Computed values

Compound; Symmetry; Case; Functional; Result; experiment
NbMgB₄; No. 191; -; GGA-PBEsol; "crystal density 4.76 g/cc; decomposition energy (negative if stable) 10 meV atom⁻¹; DOS at E_F 0.35 per eV per atom"; -
Ni₂YSi₂; No. 139; (105) facet, nonmagnetic calculation; r²SCAN; E_surf 1.77 J/m²; -
Cd₃Li₂Te₄; No. 215; -; DD-RSH-CAM with spin-orbit coupling; calculated DD-RSH-CAM E_g(min. direct) − E_g(fundamental) 0.00 eV; -
Pt₃O₄; No. 223; -; r²SCAN; E_form -0.52 eV per atom; Pt3O4 (phase not stated): formation enthalpy = -164 kJ/mol (298 K)